Simulation summary

CoSnO3 in R-3 by r2SCAN meta-GGA -> average volume per atom 11 Å³ per atom
Sn₆Se₅Te in C2/m, no. 12 by BLYP -> average volume per atom 31 Å³ per atom
TaPdAl in I4mm by HSE06 hybrid DFT -> average volume per atom 15 Å³ per atom
In₃GaAsPSb₂ in Cm, no. 8, -1% biaxial strain parallel to (001) by DFT (PBEsol) -> average volume per atom 29 Å³ per atom